Computed values

The (101) surface of Tl5Se2I [I4/mcm] (ending in half a plane of Tl over Se) was studied in r²SCAN+rVV10, where its surface formation energy equals 0.34 J/m².
Within r²SCAN, the (001) facet of RbO3 (rubidium ozonide) [#14] (terminated by O over O and Rb) is found to have a surface formation energy of 0.18 J/m².